Simulation summary

At the the learned potential PET-OMATPES level, BiCuCr2O6 in P1 shows an energy above the crystal of the most stable alternative structure found, with both relaxed and evaluated by a machine-learned potential of -39 meV atom⁻¹.